At the LAK ΔSCF on r²SCAN geometries level, a Zn atom (neighbours O at 1.84, 1.86 and 1.89 Å; nearest metal Zn at 2.71 Å; 2.8 Å from the defect) at an O vacancy (charge +2; the missing O was bonded to 1 Ga and 2 Zn; nearest metals Ga at 2.5 Å, Zn at 2.8 Å, Zn at 2.9 Å, In at 3.0 Å and Ga at 3.7 Å) in amorphous InGaZnO4 of low density (4.75 g/cm³) (remark: not checked against measurements; a learned potential made the glass; without the cell's charged background, about 0.2 eV higher per unit of positive charge) shows a core-level Zn 2p binding-energy shift (relative to its element's mean in the defect-free film) of 0.89 eV.